First-principles data

At the DFT (r2SCAN) level, CaHfIr₂Zr (#119) shows a worst-axis resistivity scaling figure of merit ρ0 × λ of 20.2 ×10⁻¹⁶ Ω m².

According to r²SCAN+U, Fe₅MnO₂₄P₆ (#1) has a site-projected magnetic moment of Mn of -3.27 Bohr magnetons.

According to DFT (r2SCAN), Heusler InMgNi₂ has a density of states at the Fermi level of 0.57 per eV per atom.

At the DFT (r2SCAN) level, Ca₂PdSi₃ (#191) shows a C11 of 198 GPa, a C12 of 62.5 GPa, a C13 of 31.0 GPa, a C33 of 95.2 GPa and a C44 of 38.2 GPa.

According to DFT (r2SCAN), GaIn₂ (#12) has a bandwidth of hyperbolic dispersion of 0.00 eV and a mean ε2 over 800–2500 nm (interband only, no Drude term) of 61.

At the DFT (r2SCAN) level, elemental iron (#227) shows a density of states at the Fermi level of 0.21 per eV per atom.

According to DFT (r2SCAN), NO₂Zr₈ (#164) has a worst-axis resistivity scaling figure of merit ρ0 × λ of 32.9 ×10⁻¹⁶ Ω m².

According to r²SCAN+U, titanous fluoride (#15) has a Vzz at the Ti nucleus of 7.28 ×10²¹ V/m², a η of the EFG at Ti of 0.39, an absolute value of eQV_zz/h at the titanium nucleus of 43.5 MHz and a highest nuclear quadrupole resonance frequency of titanium of 9.17 MHz.

According to DFT (r2SCAN), Sc4Pd2In5 (P2/m) has a CIELAB lightness of 78, a redness (a*) of 1, a CIELAB b* of 7 and a C* of 7.

At the DFT (r2SCAN) level, CeP₂Ru₂ (#139) shows a bulk modulus of 141 GPa.

According to r²SCAN+U, CuGd₂O₁₄S₂Te₂ (#2) has a depth of the opposite-spin VBM below the overall VBM of 0.14 eV and an E_CBM(opposite spin) − E_CBM of 1.97 eV.

At the DFT (r2SCAN) level, Bi₄NiPd₂ (#12) shows a nickel 3d occupation number per atom of 8.9, a DOS-weighted average of E − EF over occupied Ni 3d states of -1.86 eV, a palladium 4d occupation number per atom of 9.3, a DOS-weighted average of E − EF over occupied Pd 4d states of -3.33 eV, a bismuth 6s occupation number per atom of 1.8 and a DOS-weighted average of E − EF over occupied Bi 6s states of -11.09 eV.